Within DFT (r2SCAN), Y4ZnGa3 (Imm2) is found to have a magnetic moment per atom of 0.11 μ_B/atom.
Within derived from Eliashberg theory (on r²SCAN's linear response, with PBEsol's spin-orbit correction), Li4MgHg3 (Immm) is found to have a depairing critical current density in the clean limit of 4.5 MA/cm².
infinite-layer CaCuO₂ (gap: G0W0, wavelength: 248, period: 100, width: 30, height: 150) was studied in Meep, on r²SCAN with the gap of VASP's G0W0 from r²SCAN, where its wire-grid extinction ratio (ER) at λ = 248 nm equals 9.6 dB and its wire-grid transmission for the passed polarisation at 248 nm equals 59 %.
Within r²SCAN+U, Li₄Mo₃O₈ (#5) is found to have a computed EP at the smallest direct gap of 0.01 eV, a computed optical absorption edge minus bandgap of 0.50 eV, a double refraction for 589 nm light of 0.372 and a real refractive index (589 nm) of 2.33.